Crystal  Symmetry  Theory  Remark  Largest atomic moment [μB]  Magnetisation [T]  Lead of parallel spins over the best other order [meV per magnetic atom]
CmPS3  P21/c, No. 14  r²SCAN+rVV10  -  6.75  0.80  0.8
CrSeI  P-3m1, No. 164  r²SCAN+rVV10  the magnetic order is undecided  3.00  0.45  0.4